When Ge3Sc2Se3Te3 in No. 12 (external pressure of 0.5 GPa) is calculated with PBE, the unit cell dimension a is 12.73 Å, the b lattice parameter is 5.767 Å, the cell length c is 8.116 Å, the crystal density is 5.388 g cm⁻³, the average nearest-neighbor distance ⟨d_NN⟩ is 2.781 Å and the minimum distance from Te to its nearest neighbors is 2.850 Å. We ran PBE on Ni2Au in No. 139 (in the ferromagnetic phase) and found that its magnetization M is 0.36 Bohr magnetons per atom. When a sheet of HfS3 is calculated with r2SCAN, the conduction band minimum below the vacuum level is 4.73 eV. We ran LDA (VWN) on Pb5Ga3 in Pmmm and found that its calculated band-gap energy is 0.00 eV. When SnCd3Se4 in No. 65 is calculated with vdW-DF-cx (remark: doubtful: it includes the strain energy of another functional's geometry), the E_f is -0.53 eV atom⁻¹. We ran r2SCAN on CuMo3WTa in No. 160 and found that its calculated band-gap energy is 0.00 eV. We ran GFN1-xTB (tight binding) on a 2D form of ordered MoSe0.5S1.5 (both in-plane lattice constants changed by +0.8%) and found that its elastic strain energy is 1.297 meV atom⁻¹ and its mean in-plane 2D stress (positive = tensile) is 0.814 N/m. We ran MACE-MPA-0 (machine-learned potential) on barium hexafluorogermanate (BaGeF6) in No. 166 ((0001)-plane biaxial strain: +0.8%) and found that its minimum optical phonon frequency ω_min at the Γ point (imaginary modes negative) is 36.42 cm-1.